{"formula": "monoclinic MoS₃₅TaW₁₇", "sg": "Cm", "xc": "r²SCAN+rVV10", "largest local moment [μ_B]": 3.10, "magnetisation μ0M [T]": 0.00, "E(lowest non-FM order) − E(FM) [meV per magnetic atom]": -3}
{"formula": "triclinic F₂₄Ge₆MoNbTi", "sg": "P1", "xc": "r²SCAN+U+rVV10", "remark": "the magnetic order is undecided", "largest local moment [μ_B]": 1.75, "magnetisation μ0M [T]": 0.07, "E(lowest non-FM order) − E(FM) [meV per magnetic atom]": 0.0}
{"formula": "rhombohedral Ni₁₅Pr₂", "sg": "R3̄m", "xc": "r2SCAN", "remark": "4f moments left out", "largest local moment [μ_B]": 0.66, "magnetisation μ0M [T]": 0.37, "spin polarization ratio at the Fermi energy (absolute value) [%]": 65, "E(lowest non-FM order) − E(FM) [meV per magnetic atom]": 13}
{"formula": "NiAs-type NiTe", "sg": "P6₃/mmc", "xc": "r2SCAN", "remark": "the magnetic order is undecided", "largest local moment [μ_B]": 0.46, "magnetisation μ0M [T]": 0.00, "spin polarization ratio at the Fermi energy (absolute value) [%]": 0.00, "E(lowest non-FM order) − E(FM) [meV per magnetic atom]": -2}
{"formula": "orthorhombic Cu₂O₄PdPt", "sg": "Pnnm", "xc": "r2SCAN", "largest local moment [μ_B]": 0.58, "magnetisation μ0M [T]": 0.00, "E(lowest non-FM order) − E(FM) [meV per magnetic atom]": -41}
{"formula": "PaCo3B2", "sg": "P6/mmm", "xc": "r2SCAN", "largest local moment [μ_B]": 0.45, "magnetisation μ0M [T]": 0.13, "spin polarization ratio at the Fermi energy (absolute value) [%]": 29, "E(lowest non-FM order) − E(FM) [meV per magnetic atom]": 11}
{"formula": "Sr8MgFe4WO20", "sg": "P4/n", "xc": "r²SCAN+U", "remark": "the magnetic order is undecided", "largest local moment [μ_B]": 3.68, "magnetisation μ0M [T]": 0.44, "spin polarization ratio at the Fermi energy (absolute value) [%]": 100, "E(lowest non-FM order) − E(FM) [meV per magnetic atom]": 0.0}
{"formula": "V3NiO", "sg": "Cmcm", "xc": "r2SCAN", "largest local moment [μ_B]": 1.21, "magnetisation μ0M [T]": 0.00, "spin polarization ratio at the Fermi energy (absolute value) [%]": 0.00, "E(lowest non-FM order) − E(FM) [meV per magnetic atom]": -34}
{"formula": "hexagonal AlAuTi", "sg": "P6₃/mmc", "xc": "r2SCAN", "largest local moment [μ_B]": 0.81, "magnetisation μ0M [T]": 0.00, "spin polarization ratio at the Fermi energy (absolute value) [%]": 0.00, "E(lowest non-FM order) − E(FM) [meV per magnetic atom]": -13}
{"formula": "LiGdHg30Se8S24", "sg": "Cm", "xc": "r²SCAN+rVV10", "remark": "the magnetic order is undecided", "largest local moment [μ_B]": 6.97}
{"formula": "Ni8N", "sg": "Pmma", "xc": "r2SCAN", "remark": "the magnetic order is undecided", "largest local moment [μ_B]": 0.85, "magnetisation μ0M [T]": 0.00, "spin polarization ratio at the Fermi energy (absolute value) [%]": 0.00, "E(lowest non-FM order) − E(FM) [meV per magnetic atom]": 0.0}
{"formula": "monoclinic NiPt₃W₂", "sg": "C2/m", "xc": "r2SCAN", "remark": "the magnetic order is undecided", "largest local moment [μ_B]": 0.36, "magnetisation μ0M [T]": 0.08, "spin polarization ratio at the Fermi energy (absolute value) [%]": 3, "E(lowest non-FM order) − E(FM) [meV per magnetic atom]": 0.0}